{"compound": "manganese selenophosphate", "space_group": "R-3", "method": "DFT (LDA)", "remark": "doubtful", "mh* (harmonic average over directions) [m_0]": 1.266}
{"compound": "WMoCo6 intermetallic", "space_group": "P-6m2", "system": "-1% axial strain in the [0001] direction", "method": "DFT-PBE", "cell length a [angstrom]": 5.115, "cell length c [angstrom]": 4.046, "mass density [g/cm³]": 11.47, "mean nearest-neighbor separation [angstrom]": 2.492, "minimum first-shell distance around Mo [angstrom]": 2.527, "maximum distance from Mo to its first-shell neighbors [angstrom]": 2.558}
{"compound": "Ta4Co7Cu intermetallic", "space_group": "C2/m", "method": "DFT-PBE", "mean density of states in a window of roughly ±0.4 eV centred on EF [states/eV per atom]": 1.326}
{"compound": "SnMoO5", "space_group": "Amm2", "system": "at 5 GPa", "method": "r2SCAN+D3(BJ)", "mean atomic volume [Å3/atom]": 13}
{"compound": "Fe2SSe", "space_group": "P4mm", "method": "rev-vdW-DF2", "mean atomic volume [Å3/atom]": 17}
{"compound": "Cd2SSe", "space_group": "P3m1", "system": "-0.5% equibiaxial strain in (0001)", "method": "optB88-vdW", "remark": "doubtful: the differences between the cells may be largely numerical noise or rounding", "electron effective mass m* [m_0]": 0.08}
{"compound": "CdCu3O4", "space_group": "Pm", "system": "+3.6% biaxial strain in the (001) plane", "method": "PET-OMat-S (machine-learned potential)", "E_strain [meV per atom]": 10.41, "mean in-plane stress σ∥ (positive = tensile) [GPa]": 3.708}
{"compound": "K2Na2OCl2", "space_group": "I4/mmm", "method": "HSE06@PBE", "theoretical lowest direct bandgap [eV]": 2.708}